{"compound": "bare Cu(111) slab", "system": "recoil ejection of Cu from the surface, outermost Cu atom (9 Cu–Cu bonds to the surface) given a recoil energy of 5.187 eV along the outward normal, 0.66 nm² cell, 0 K, single trajectory", "method": "r2SCAN molecular dynamics", "remark": "may be off, as the trajectory didn't conserve energy well", "restoring force on Cu at 14.41 fs [eV/Å]": 0.75, "restoring force on Cu at 26.34 fs [eV/Å]": 1.38, "restoring force on Cu at 41.77 fs [eV/Å]": 1.60, "restoring force on Cu at 59.2 fs [eV/Å]": 1.71, "restoring force on Cu at 76.1 fs [eV/Å]": 1.56, "restoring force on Cu at 100.71 fs [eV/Å]": 1.08}